Simulation summary

- EuSn$_3$I$_8$ (space group No. 166): r2SCAN+rVV10 Eu atomic magnetic moment μ(Eu) 6.92 μB